DFT results

r2SCAN+U run on MnNi₄O₅ (I4/m, No. 87) finished: volume per atom = 9.5 A^3/atom
PBEsol run on Al₂Zr₃ (P4₂/mnm, No. 136) finished: volume per atom = 19.9 A^3/atom
r2SCAN run on TiHf₂O₆ (C2/c, No. 15) finished: volume per atom = 11.3 A^3/atom
r2SCAN run on Pa2TlC (R-3m) finished: volume per atom = 21.4 A^3/atom
r2SCAN run on TiAl₇Cu₄S₁₆ (R3̄m, No. 166) finished: volume per atom = 17.4 A^3/atom
r2SCAN+rVV10 run on AlCO₃F (P6̄, No. 174) finished: volume per atom = 12.2 A^3/atom
r2SCAN run on BaK₄Rb (P3̄m1, No. 164) finished: volume per atom = 77.5 A^3/atom
r2SCAN+rVV10 run on PdRb₆H₂ (I4/mmm, No. 139) finished: volume per atom = 48.8 A^3/atom